Computed values

compound	space group	system	theory	remark	result
Mg$_2$HgZnTe$_4$	P3m1, #156	-	GGA-PBEsol	-	elastic Debye temperature θ$_D$ 169.4 K
ScPt2Zn	Fmmm	-	rSCAN	-	density of states within about 0.4 eV of the Fermi energy 0.295 states/eV per atom
SrCaSSe	R3m, #160	-	r²SCAN	-	volume 27 Å^3/atom
ZnPtO$_3$	R3c, #161	-	GGA-PBEsol	-	electron effective mass 1.10 m0
VMn$_3$Ge$_2$C$_2$	P3m1, #156	-	GGA-PBEsol	-	lowest optical-branch frequency at the BZ center (negative for an imaginary mode) 101.7 cm⁻¹
Mg6SnS8	Fm-3m	-	GGA-PBEsol	-	electron effective mass 0.32 m0
Heusler YPd$_2$Sn	-	at 5 GPa	r²SCAN	-	density of states within about 0.2 eV of the Fermi energy 0.469 states/eV per atom; average band velocity magnitude at E$_F$ 5.392 10⁵ m/s; isotropically averaged Drude plasma energy 4.535 eV; bulk resistivity × MFP, directional mean 14.27 10⁻¹⁶ Ω m²
Cu$_2$ZnSiS$_3$Te	Cm, #8	-	r²SCAN	-	enthalpy of formation -0.5 eV per atom
SrAlGa$_4$	P6/mmm, #191	-	r²SCAN	-	enthalpy of formation -0.3 eV per atom
LuCu$_4$In	F-43m, #216	-	BEEF-vdW	without LO-TO splitting	highest Γ-point phonon frequency 260 cm⁻¹
BaMgPd$_2$Cd$_2$	P-3m1, #164	on the lattice of BaMgPd2Zn2	r²SCAN-L	-	density of states within about 0.2 eV of the Fermi energy 0.386 states/eV per atom
CuZn$_2$Al	Pmmn, #59	-	DFT-LDA	-	density of states within about 0.2 eV of the Fermi energy 0.208 states/eV per atom